Relaxed structures from a DFT study of these cases:
- an O vacancy with added H near the interface of monoclinic HfO2(001) on amorphous SiO2
- an O vacancy near the interface of monoclinic HfO2(001) on amorphous SiO2

They can include metastable forms and reference structures, such as a clean host or a free molecule. Learned potentials proposed many of the starting structures, and made any amorphous part.

A periodic cell (HHf50O177Si39, charge -1), relaxed in r2SCAN:
267
Lattice="11.4649 0 0 0.1224 11.5557 0 0 0 26.6217" pbc="T T T"
O 0.536 4.092 0.048
O 10.495 1.843 0.096
O 2.882 8.657 0.103
O 7.936 8.842 0.104
O 3.456 11.332 0.085
O 1.175 6.742 0.208
O 6.157 4.177 0.292
O 2.78 2.309 0.507
O 9.646 5.306 0.521
O 0.587 9.325 0.525
O 7.453 0.256 0.62
Hf 5.678 11.412 0.695
O 5.451 7.023 0.762
Hf 3.541 6.791 0.97
Hf 9.993 9.029 0.982
Hf 0.781 2.245 1.221
Hf 7.762 4.502 1.238
Hf 9.124 0.798 1.404
Hf 4.737 3.204 1.389
Hf 0.138 5.595 1.587
Hf 2.415 10.115 1.561
O 3.617 4.904 1.744
Hf 6.823 7.997 1.681
O 1.2 0.33 1.77
O 8.31 2.696 1.79
O 5.859 9.74 1.886
O 10.632 7.366 1.992
O 5.481 1.455 2.358
O 10.136 10.701 2.395
O 0.921 3.784 2.539
O 7.753 6.177 2.455
O 3.299 8.369 2.573
O 10.817 1.76 2.73
O 8.617 8.683 2.716
O 6.299 4.032 2.813
O 1.694 6.289 2.808
O 3.871 10.983 2.774
O 3.559 2.869 3.232
O 10.342 5.137 3.229
O 8.153 0.577 3.286
O 1.26 9.758 3.275
O 5.899 7.598 3.498
Hf 0.22 0.022 3.658
Hf 7.152 2.312 3.691
Hf 2.63 4.634 3.702
Hf 9.503 6.99 3.713
Hf 4.846 9.369 3.76
Hf 3.985 1.069 4.039
Hf 1.788 7.95 4.14
Hf 8.672 10.315 4.103
Hf 10.871 3.369 4.155
Hf 6.328 5.701 4.175
O 1.948 0.801 4.404
O 6.66 10.053 4.45
O 8.862 3.075 4.472
O 4.332 5.408 4.465
O 11.239 7.584 4.548
O 5.882 1.331 5.037
O 10.56 10.572 5.041
O 1.327 3.657 5.094
O 8.233 5.948 5.104
O 3.664 8.271 5.164
O 11.162 1.491 5.324
O 4.383 10.749 5.35
O 6.608 3.798 5.374
O 2.082 6.105 5.401
O 8.96 8.405 5.361
O 3.608 2.058 5.906
O 10.509 4.392 5.948
O 1.376 8.995 5.919
O 8.289 11.292 5.928
O 5.969 6.599 6.048
Hf 1.602 1.746 6.294
Hf 8.488 4.072 6.342
Hf 10.86 8.642 6.342
Hf 6.287 10.975 6.311
Hf 3.94 6.375 6.383
Hf 9.913 0.438 6.71
Hf 5.333 2.761 6.727
Hf 0.787 5.083 6.782
Hf 7.715 7.357 6.793
Hf 3.113 9.681 6.764
O 8.932 2.231 7.063
O 4.383 4.545 7.131
O 6.717 9.132 7.084
O 2.152 11.47 7.051
O 11.339 6.883 7.204
O 10.897 10.293 7.646
O 6.222 1.057 7.669
O 1.675 3.363 7.705
O 8.59 5.661 7.75
O 4.015 7.971 7.766
O 0.109 1.309 7.933
O 4.795 10.538 7.94
O 7.022 3.642 7.982
O 2.467 5.932 8.029
O 9.367 8.205 8.015
O 8.849 0.116 8.503
O 4.297 2.445 8.549
O 2.025 9.327 8.519
O 11.19 4.745 8.574
O 6.674 7.044 8.67
Hf 7.922 1.901 8.895
Hf 5.682 8.82 8.944
Hf 1.079 11.141 8.918
Hf 3.345 4.227 8.983
Hf 10.261 6.54 9.068
Hf 4.718 0.619 9.326
Hf 0.203 2.927 9.358
Hf 7.126 5.217 9.44
Hf 9.424 9.856 9.354
Hf 2.512 7.575 9.458
O 2.724 0.257 9.685
O 9.647 2.591 9.696
O 7.41 9.544 9.701
O 5.106 4.898 9.87
O 0.558 7.129 9.903
O 11.283 10.119 10.218
O 6.636 0.863 10.291
O 2.073 3.182 10.303
O 8.972 5.478 10.377
O 4.465 7.741 10.392
O 0.461 1.017 10.544
O 7.344 3.34 10.541
O 5.16 10.245 10.515
O 2.847 5.633 10.63
O 9.721 7.963 10.715
O 8.966 11.002 11.048
O 4.349 1.608 11.108
O 11.307 4.051 11.143
O 2.154 8.848 11.114
Hf 2.305 1.211 11.545
Hf 9.282 3.609 11.538
O 6.725 6.121 11.511
Hf 4.734 5.941 11.628
Hf 7.101 10.459 11.577
Hf 0.138 8.285 11.721
Hf 6.19 2.185 11.844
Hf 3.883 9.486 11.912
Hf 10.552 0.023 11.965
Hf 1.575 4.618 12.02
H 10.221 2.048 12.075
Hf 8.45 7.017 12.328
O 7.563 8.756 12.332
O 3.068 11.159 12.382
O 5.103 3.832 12.59
O 1.491 6.9 12.609
O 2.572 2.905 12.823
O 11.075 9.82 12.763
O 7.982 2.664 12.874
O 4.053 7.731 13.005
O 9.311 4.922 13.064
O 10.49 7.037 13.137
O 5.56 10.536 13.071
O 0.721 0.659 13.181
O 3.335 5.408 13.262
O 9.288 0.361 13.492
Si 4.011 3.078 13.567
O 0.462 4.749 13.63
Si 2.766 6.897 13.6
Si 8.005 1.248 13.746
O 4.766 1.57 13.674
Si 10.567 5.548 13.903
Si 5.077 0.018 14.258
O 8.061 6.926 14.318
O 1.67 9.799 14.28
Si 0.917 11.279 14.493
O 3.798 3.5 15.071
O 2.395 7.394 15.1
O 4.011 10.85 15.06
O 7.984 1.78 15.337
O 11 10.982 15.298
O 6.088 0.2 15.501
O 10.394 5.363 15.51
Si 1.657 8.774 15.548
O 9.034 9.079 15.501
O 1.709 0.465 15.638
Si 8.231 7.669 15.717
O 0.115 8.53 15.94
Si 10.423 9.682 16.048
Si 6.771 1.402 16.337
Si 2.995 11.09 16.278
O 6.776 7.92 16.369
Si 4.455 3.579 16.527
O 5.811 2.699 16.578
O 2.433 9.613 16.72
O 4.68 5.155 16.778
O 8.985 6.865 16.947
Si 10.212 5.823 17.043
O 3.516 0.334 17.523
O 3.34 3.007 17.544
O 0.096 6.541 17.579
O 4.565 7.715 17.621
O 10.2 10.082 17.589
Si 6.074 8.325 17.746
O 7.124 0.805 17.804
Si 4.158 6.172 17.923
O 6.254 9.913 17.885
O 2.581 6.04 18.135
O 9.971 4.652 18.188
Si 3.036 1.65 18.351
O 1.465 1.526 18.674
Si 1.147 6.359 18.775
Si 6.965 11.07 18.762
O 6.654 7.685 19.14
Si 9.995 10.499 19.114
O 4.94 5.685 19.254
O 10.661 0.316 19.424
O 8.4 10.641 19.403
Si 10.68 4.34 19.643
O 1.252 7.702 19.649
O 3.938 1.724 19.677
O 0.626 5.14 19.703
Si 0.323 1.394 19.815
O 10.995 2.788 19.912
O 5.885 11.338 19.937
Si 6.13 6.442 20.03
O 10.669 9.362 20.06
O 7.364 5.451 20.301
Si 0.678 8.893 20.545
O 1.767 10.106 20.477
Si 4.761 0.787 20.696
O 9.774 4.816 20.904
O 1.092 0.979 21.205
O 5.778 1.73 21.513
Si 8.311 5.003 21.531
O 5.473 6.845 21.471
O 3.608 0.017 21.572
Si 2.133 11.238 21.596
O 5.201 4.218 21.98
O 7.723 3.589 22.127
O 0.563 8.434 22.097
Si 6.216 3.013 22.364
Si 5.031 5.727 22.559
O 8.294 6.183 22.671
O 1.671 10.615 23.043
O 3.543 5.866 23.112
Si 0.729 9.322 23.435
O 6.005 5.845 23.846
O 6.055 2.493 23.898
Si 7.402 6.611 23.977
O 10.747 9.789 23.959
O 7.127 8.177 24.242
O 10.138 0.696 24.321
O 11.244 2.987 24.411
O 1.712 4.69 24.355
O 8.265 10.433 24.502
O 3.531 1.448 24.586
Si 3.219 5.199 24.565
O 1.338 8.411 24.617
O 10.714 5.507 24.751
Si 9.797 10.768 24.805
Si 4.808 2.448 24.904
O 4.143 3.91 24.927
Si 0.336 4.364 25.061
Si 11.097 1.611 25.201
O 8.153 6.031 25.295
Si 7.266 9.42 25.296
O 1.131 1.066 25.66
O 3.447 6.24 25.718
O 5.932 10.2 25.719
Si 9.692 6.224 25.775
Si 2.763 1.102 25.976
O 10.143 7.734 26
Si 1.381 8.229 26.214
O 5.221 1.844 26.369
O 9.972 10.773 26.42

A periodic cell (HHf50O177Si39, charge +3), relaxed in r2SCAN:
267
Lattice="11.4649 0 0 0.1224 11.5557 0 0 0 26.6217" pbc="T T T"
O 10.495 1.851 0.12
O 0.54 4.085 0.053
O 2.901 8.639 0.089
O 7.96 8.846 0.113
O 3.452 11.326 0.086
O 1.183 6.743 0.199
O 6.19 4.149 0.303
O 2.809 2.3 0.517
O 9.668 5.316 0.525
O 0.615 9.325 0.502
O 7.469 0.274 0.643
Hf 5.701 11.408 0.656
O 5.488 7.014 0.774
Hf 3.573 6.786 0.942
Hf 10.027 9.024 0.963
Hf 0.804 2.245 1.206
Hf 7.797 4.502 1.233
Hf 9.151 0.789 1.404
Hf 4.751 3.19 1.35
Hf 2.432 10.108 1.529
Hf 0.159 5.592 1.558
Hf 6.862 8.002 1.664
O 1.213 0.321 1.786
O 8.348 2.703 1.845
O 3.65 4.9 1.76
O 5.895 9.742 1.903
O 10.672 7.368 2.017
O 5.515 1.475 2.378
O 10.172 10.705 2.44
O 0.949 3.791 2.541
O 7.79 6.182 2.464
O 3.331 8.381 2.577
O 8.652 8.692 2.737
O 10.853 1.763 2.754
O 6.34 4.046 2.83
O 1.718 6.293 2.809
O 3.892 10.988 2.771
O 3.572 2.856 3.23
O 10.348 5.116 3.23
O 8.175 0.564 3.311
O 1.276 9.743 3.276
O 5.938 7.6 3.511
Hf 0.251 0.008 3.642
Hf 7.185 2.308 3.669
Hf 2.669 4.628 3.658
Hf 9.538 6.98 3.692
Hf 4.883 9.366 3.722
Hf 4.025 1.066 4.005
Hf 10.901 3.365 4.133
Hf 6.367 5.705 4.146
Hf 1.816 7.946 4.101
Hf 8.729 10.316 4.104
O 1.984 0.795 4.417
O 4.366 5.41 4.477
O 6.717 10.05 4.48
O 8.906 3.006 4.566
O 11.272 7.564 4.585
O 5.915 1.319 5.063
O 1.347 3.639 5.101
O 8.263 5.933 5.123
O 10.607 10.548 5.107
O 3.694 8.249 5.165
O 4.418 10.729 5.346
O 11.185 1.467 5.356
O 6.651 3.793 5.392
O 2.102 6.088 5.407
O 8.996 8.402 5.385
O 3.649 2.063 5.912
O 1.42 8.995 5.925
O 10.546 4.425 5.952
O 8.351 11.341 5.994
O 6.006 6.612 6.064
Hf 1.648 1.75 6.24
Hf 8.539 4.071 6.329
Hf 3.981 6.381 6.334
Hf 10.911 8.655 6.318
Hf 6.342 10.983 6.27
Hf 9.985 0.431 6.75
Hf 5.375 2.765 6.692
Hf 0.826 5.086 6.734
Hf 3.171 9.661 6.714
Hf 7.744 7.373 6.751
O 4.425 4.55 7.126
O 6.777 9.15 7.116
O 2.19 11.452 7.054
O 9.13 2.301 7.295
O 11.381 6.882 7.252
O 6.337 1.077 7.708
O 1.704 3.392 7.71
O 10.959 10.28 7.744
O 8.629 5.695 7.763
O 4.076 7.983 7.785
O 0.176 1.317 7.943
O 4.856 10.558 7.922
O 7.077 3.651 7.99
O 2.502 5.95 8.028
O 9.402 8.228 8.045
O 4.354 2.444 8.543
O 2.058 9.294 8.513
O 11.154 4.71 8.61
O 8.973 0.114 8.676
O 6.734 7.082 8.704
Hf 1.188 11.107 8.846
Hf 7.941 1.873 8.915
Hf 3.409 4.242 8.931
Hf 5.745 8.848 8.932
Hf 10.273 6.537 8.995
Hf 4.813 0.606 9.258
Hf 0.298 2.933 9.292
Hf 7.14 5.241 9.378
Hf 2.62 7.556 9.412
Hf 9.447 9.785 9.416
O 2.829 0.231 9.643
O 7.464 9.622 9.751
O 5.161 4.927 9.852
O 0.579 7.132 9.947
O 6.676 0.849 10.316
O 9.646 2.108 10.347
O 2.081 3.228 10.261
O 0.624 1.083 10.404
O 9.017 5.425 10.354
O 4.492 7.762 10.41
O 7.408 3.342 10.511
O 11.318 10.234 10.455
O 5.187 10.258 10.522
O 2.898 5.62 10.6
O 9.764 7.988 10.731
O 4.401 1.642 11.051
O 2.166 8.878 11.08
O 11.267 3.878 11.212
Hf 10.451 0.503 11.427
Hf 2.453 1.222 11.43
O 9.074 10.822 11.361
O 6.786 6.116 11.545
Hf 9.229 3.842 11.577
Hf 4.769 5.944 11.615
Hf 0.238 8.239 11.586
Hf 7.082 10.514 11.642
Hf 6.189 2.265 11.793
Hf 3.889 9.513 11.908
Hf 1.591 4.613 11.976
O 1.503 6.843 12.431
Hf 8.404 7.102 12.436
O 7.45 8.78 12.383
O 2.956 11.162 12.373
O 5.022 3.882 12.472
O 2.542 2.882 12.798
O 0.342 0.437 12.911
O 7.329 0.787 12.911
O 3.975 7.766 13.025
O 7.652 3.195 13.057
O 9.417 5.092 13.094
O 5.482 10.615 13.063
O 9.727 1.845 13.236
O 3.308 5.396 13.228
O 10.562 7.243 13.177
Si 3.988 3.144 13.532
Si 2.702 6.873 13.533
O 4.806 1.652 13.586
O 0.493 4.843 13.599
Si 8.137 1.867 13.837
H 10.471 1.914 13.852
O 1.153 9.576 13.92
Si 10.67 5.733 13.952
Si 4.979 0.106 14.243
Si 0.539 11.1 14.242
O 8.048 6.965 14.369
O 10.494 10.849 14.804
O 3.798 11.051 14.922
O 3.81 3.529 15.039
O 2.088 7.311 14.96
O 1.286 0.272 15.389
O 6.04 0.287 15.427
O 8.043 1.821 15.428
Si 1.337 8.685 15.353
O 10.498 5.54 15.539
O 8.713 9.127 15.706
Si 8.069 7.625 15.836
O 11.289 8.586 15.869
Si 10.149 9.756 16
Si 2.699 11.098 16.089
Si 6.719 1.415 16.367
O 6.582 7.752 16.408
O 2.238 9.564 16.364
O 5.807 2.739 16.539
Si 4.423 3.601 16.53
O 4.629 5.169 16.798
O 8.892 6.823 16.99
Si 10.21 5.899 17.108
O 3.14 0.316 17.351
O 10.261 10.47 17.419
O 3.294 2.962 17.475
O 11.476 6.716 17.689
O 4.4 7.742 17.651
O 7.074 0.769 17.784
Si 5.924 8.312 17.771
O 6.201 9.898 17.797
Si 4.057 6.175 17.946
O 2.477 5.987 18.06
O 10.015 4.655 18.157
Si 2.91 1.627 18.296
O 1.362 1.625 18.7
Si 6.944 11 18.732
Si 1.125 6.404 18.822
Si 10.02 10.565 19.03
O 6.519 7.724 19.166
O 4.831 5.713 19.282
O 8.412 10.556 19.269
O 10.607 0.359 19.529
O 3.941 1.55 19.507
Si 10.655 4.378 19.666
O 0.595 5.182 19.728
O 1.382 7.719 19.698
O 10.748 9.33 19.784
Si 0.273 1.452 19.895
O 5.909 11.256 19.939
O 10.934 2.834 19.991
Si 6.037 6.461 20.058
O 7.286 5.481 20.282
Si 0.701 8.938 20.488
O 1.755 10.179 20.452
Si 4.762 0.742 20.638
O 9.712 4.902 20.862
O 1.1 1.032 21.241
O 5.75 1.771 21.375
Si 8.251 5.027 21.502
O 5.419 6.861 21.508
O 3.612 0.043 21.565
Si 2.135 11.275 21.604
O 5.174 4.226 21.981
O 0.468 8.531 22.041
O 7.693 3.592 22.074
Si 6.191 3.005 22.298
Si 5.005 5.725 22.583
O 8.25 6.181 22.665
O 1.678 10.628 23.04
O 3.518 5.846 23.137
Si 0.722 9.341 23.416
O 6.027 2.423 23.816
O 5.98 5.837 23.874
Si 7.383 6.594 23.983
O 10.767 9.795 24.018
O 10.127 0.702 24.344
O 7.128 8.163 24.257
O 11.201 2.997 24.42
O 1.732 4.618 24.377
O 8.272 10.433 24.523
O 3.522 1.423 24.576
Si 3.229 5.147 24.572
O 1.349 8.398 24.578
O 10.745 5.529 24.754
Si 9.8 10.776 24.827
Si 4.817 2.406 24.862
O 4.175 3.876 24.951
Si 0.336 4.357 25.057
Si 11.082 1.625 25.21
O 8.16 6.022 25.3
Si 7.281 9.404 25.29
O 1.125 1.104 25.697
O 3.457 6.185 25.736
O 5.946 10.179 25.734
Si 9.7 6.223 25.762
Si 2.766 1.099 25.969
O 10.153 7.732 26.02
Si 1.4 8.221 26.174
O 5.241 1.813 26.343
O 9.972 10.788 26.456

A periodic cell (HHf50O177Si39, charge +1), relaxed in r2SCAN:
267
Lattice="11.4649 0 0 0.1224 11.5557 0 0 0 26.6217" pbc="T T T"
O 10.508 1.841 0.127
O 0.526 4.086 0.069
O 2.905 8.647 0.111
O 7.959 8.825 0.099
O 3.465 11.336 0.087
O 1.182 6.747 0.221
O 6.229 4.165 0.304
O 2.819 2.313 0.517
O 9.658 5.342 0.486
O 0.618 9.334 0.531
O 7.486 0.268 0.634
Hf 5.717 11.414 0.668
O 5.471 7.031 0.787
Hf 3.56 6.795 0.996
Hf 10.025 9.029 0.983
Hf 0.813 2.25 1.221
Hf 7.824 4.508 1.252
Hf 9.16 0.79 1.418
Hf 4.782 3.205 1.363
Hf 0.156 5.597 1.573
Hf 2.446 10.123 1.553
Hf 6.857 8.008 1.674
O 1.229 0.334 1.788
O 8.366 2.703 1.836
O 3.67 4.902 1.766
O 5.903 9.757 1.902
O 10.671 7.375 2.013
O 5.524 1.477 2.364
O 10.182 10.707 2.44
O 0.958 3.8 2.543
O 7.788 6.197 2.46
O 3.338 8.395 2.59
O 8.655 8.699 2.741
O 10.861 1.764 2.752
O 6.35 4.048 2.828
O 1.737 6.306 2.796
O 3.903 11.002 2.779
O 3.596 2.876 3.234
O 10.335 5.124 3.197
O 8.181 0.573 3.302
O 1.292 9.768 3.29
O 5.942 7.622 3.511
Hf 0.265 0.029 3.668
Hf 7.201 2.321 3.682
Hf 2.683 4.646 3.676
Hf 9.549 7.001 3.713
Hf 4.896 9.391 3.748
Hf 4.031 1.085 4.023
Hf 10.914 3.379 4.135
Hf 1.824 7.963 4.127
Hf 8.738 10.331 4.123
Hf 6.377 5.725 4.157
O 1.994 0.821 4.417
O 8.914 3.027 4.542
O 4.379 5.436 4.466
O 6.723 10.07 4.481
O 11.278 7.589 4.583
O 5.926 1.354 5.05
O 1.361 3.667 5.09
O 8.27 5.971 5.107
O 10.622 10.579 5.107
O 3.703 8.294 5.167
O 11.205 1.504 5.361
O 6.67 3.828 5.385
O 2.123 6.122 5.384
O 9.016 8.435 5.4
O 4.433 10.768 5.354
O 3.66 2.08 5.916
O 10.544 4.487 5.873
O 1.428 9.005 5.94
O 6.015 6.651 6.049
O 8.36 11.369 5.966
Hf 1.657 1.766 6.279
Hf 8.556 4.1 6.329
Hf 3.988 6.425 6.343
Hf 6.353 11.018 6.291
Hf 10.919 8.678 6.363
Hf 5.39 2.801 6.698
Hf 0.822 5.106 6.718
Hf 3.163 9.716 6.744
Hf 9.988 0.456 6.765
Hf 7.752 7.405 6.775
O 4.434 4.589 7.105
O 6.804 9.195 7.118
O 2.163 11.476 7.051
O 9.132 2.327 7.235
O 11.407 6.913 7.24
O 6.338 1.116 7.683
O 1.711 3.42 7.691
O 8.626 5.722 7.734
O 10.97 10.313 7.75
O 4.073 8.019 7.77
O 4.875 10.593 7.928
O 0.177 1.339 7.972
O 7.098 3.674 7.977
O 2.504 5.984 8.005
O 9.432 8.239 8.089
O 11.098 4.704 8.439
O 4.377 2.504 8.531
O 2.085 9.365 8.539
O 8.937 0.138 8.614
O 6.725 7.115 8.671
Hf 7.998 1.941 8.934
Hf 3.416 4.287 8.922
Hf 5.76 8.889 8.942
Hf 1.158 11.161 8.937
Hf 10.307 6.534 9.028
Hf 4.857 0.674 9.26
Hf 0.264 2.991 9.31
Hf 7.173 5.273 9.374
Hf 2.617 7.601 9.41
Hf 9.471 9.857 9.464
O 2.841 0.349 9.572
O 5.175 4.98 9.818
O 7.467 9.599 9.786
O 0.583 7.191 9.94
O 9.763 2.275 10.148
O 2.085 3.264 10.24
O 6.732 0.924 10.29
O 8.997 5.527 10.329
O 4.503 7.829 10.379
O 11.33 10.198 10.44
O 0.619 1.12 10.511
O 7.46 3.425 10.516
O 5.19 10.324 10.535
O 2.914 5.674 10.571
O 9.773 8.036 10.812
O 11.323 4.39 10.916
O 4.475 1.684 11.037
O 2.166 8.868 11.081
O 9.021 10.966 11.275
Hf 2.515 1.315 11.381
O 6.797 6.235 11.512
Hf 9.35 3.853 11.564
Hf 4.812 5.992 11.576
Hf 0.247 8.286 11.615
Hf 10.4 0.648 11.678
Hf 7.052 10.529 11.668
Hf 6.307 2.279 11.861
Hf 1.569 4.671 11.917
Hf 3.874 9.559 11.9
O 2.861 11.189 12.26
Hf 8.43 7.146 12.439
O 10.793 2.557 12.523
O 5.18 3.977 12.465
O 1.534 6.843 12.461
O 7.516 8.862 12.494
O 2.614 2.963 12.744
O 7.062 0.634 12.949
O 8.072 2.821 12.9
O 0.163 0.022 13.031
O 4.014 7.748 12.967
O 9.406 5.162 13.07
O 3.384 5.363 13.183
O 10.586 7.283 13.247
O 5.274 10.581 13.152
O 4.893 1.816 13.541
H 10.942 2.635 13.47
Si 4.042 3.316 13.483
Si 2.775 6.834 13.51
O 0.495 4.846 13.579
Si 8.425 1.359 13.737
Si 10.679 5.745 13.938
O 1.196 9.371 13.993
Si 4.901 0.26 14.191
O 7.979 6.909 14.367
Si 0.361 10.781 14.382
O 3.417 0.164 14.806
O 10.386 10.313 14.94
O 3.848 3.615 15.018
O 2.295 7.184 15.006
O 7.957 1.688 15.309
Si 1.647 8.602 15.414
O 5.861 0.241 15.473
O 10.539 5.533 15.537
O 1.137 11.524 15.594
Si 8.021 7.25 15.928
Si 2.671 11.172 16.029
O 2.753 9.548 16.109
O 9.053 8.47 16.201
Si 6.688 1.378 16.283
O 0.292 8.534 16.264
Si 10.347 9.375 16.279
O 6.562 7.668 16.439
Si 4.402 3.57 16.526
O 5.786 2.717 16.552
O 4.549 5.126 16.914
O 8.525 6.073 16.95
Si 10.055 5.576 17.096
O 2.998 0.256 17.417
O 3.228 2.897 17.407
O 4.321 7.722 17.613
O 10.322 10.302 17.577
O 7.05 0.73 17.72
O 11.079 6.597 17.844
Si 5.854 8.268 17.75
O 6.173 9.845 17.778
O 2.271 6.08 17.942
Si 3.881 6.187 17.945
O 10.098 4.265 18.083
Si 2.828 1.613 18.292
Si 6.902 10.989 18.674
O 1.289 1.677 18.751
Si 0.917 6.359 18.788
Si 9.963 10.527 19.134
O 6.392 7.685 19.173
O 8.348 10.559 19.288
O 4.545 5.794 19.37
O 3.857 1.564 19.514
O 10.564 0.336 19.582
Si 10.629 4.239 19.653
O 0.557 5.074 19.703
O 1.176 7.667 19.675
O 5.854 11.27 19.871
Si 0.243 1.403 19.963
O 10.614 9.336 20.022
Si 5.862 6.443 20.058
O 10.906 2.768 20.218
O 7.085 5.408 20.222
O 1.711 10.079 20.476
Si 4.713 0.731 20.597
Si 0.612 8.875 20.557
O 9.575 4.904 20.681
O 1.1 0.939 21.271
O 5.681 1.761 21.364
Si 8.141 5.015 21.387
O 5.359 6.86 21.545
O 3.726 11.521 21.526
Si 2.135 11.183 21.603
O 7.639 3.58 22.012
O 5.117 4.216 22.018
O 0.492 8.429 22.11
Si 6.145 2.99 22.281
O 8.179 6.191 22.533
Si 4.976 5.718 22.623
O 1.714 10.553 23.054
O 3.5 5.855 23.198
Si 0.737 9.293 23.451
O 6.03 2.406 23.802
O 5.992 5.839 23.878
Si 7.395 6.611 23.907
O 10.783 9.79 24.016
O 7.132 8.175 24.215
O 10.144 0.693 24.346
O 11.17 3.007 24.438
O 1.765 4.533 24.414
O 8.289 10.423 24.518
O 3.535 1.437 24.584
Si 3.235 5.132 24.626
O 1.357 8.371 24.62
O 10.814 5.564 24.749
Si 9.815 10.767 24.832
Si 4.839 2.406 24.872
O 4.224 3.886 24.972
Si 0.345 4.35 25.074
Si 11.087 1.624 25.219
O 8.23 6.041 25.175
Si 7.286 9.397 25.282
O 1.138 1.114 25.683
Si 9.732 6.252 25.729
O 5.959 10.184 25.727
O 3.438 6.171 25.787
Si 2.776 1.11 25.978
O 10.174 7.759 26.009
Si 1.402 8.225 26.216
O 5.268 1.821 26.346
O 9.983 10.782 26.455
